compound; symmetry; system; method; remark; result
La-substituted wurtzite Al₀.₈₃Sc₀.₁₇N (4.17% cation-site substitution); -; fully relaxed, single Al₃₈Sc₈La₂N₄₈ SQS; HSE06 hybrid DFT; not checked against measurements; "a-axis length 3.215 Å; c lattice parameter 5.063 Å"
cubic LiNi₂Si; Fm3̄m; -; r2SCAN meta-GGA; -; unit cell dimension a 5.486 Å